First-principles data

Sn3In2Se3Te3 in C2/m was studied in MACE-MPA-0 (machine-learned potential) (remark: without LO-TO splitting), where its highest zone-center phonon frequency equals 127 cm-1.

Within DFT (r2SCAN), Pd5Al3 in Cmmm is found to have a formation energy of -0.84 eV/atom.